Computed values

With HSE06 on r2SCAN+rVV10 geometries, we obtain for 6L WS<sub>2</sub> (AbA BcB AbA BcB CaC AbA) (registry given bottom first, anions in caps) (remark: not checked against measurements) a share of the valence band maximum on layer 6 from the bottom of 11 %, a conduction band minimum relative to the vacuum above (at K) of -3.950 eV, a share of the conduction band minimum on layer 1 from the bottom of 0.00 %, a share of the conduction band minimum on layer 2 from the bottom of 0.00 %, a share of the conduction band minimum on layer 3 from the bottom of 100 % and a share of the conduction band minimum on layer 4 from the bottom of 0.00 %.